DFT results

## (001) orthorhombic Co2Ni2Cu surface [Immm], 18.6 Å film
PBEsol results
surface energy: 2.9 J/m2

## (110) cubic boron nitride surface, 3.8 Å film
MACE-MPA-0 (machine-learned potential) results
surface energy: 2.4 J/m2

## (100) tetragonal ordered Sn0.5Si0.5O2 surface [P-42_1m], 4.5 Å film
r2SCAN results
surface energy: 0.6 J/m2

## (11-20) rhombohedral ordered In0.25Ga0.75Sb surface [R3m], 8.9 Å film
LDA results
remark: doubtful: it includes the strain energy of another functional's geometry
surface energy: 0.6 J/m2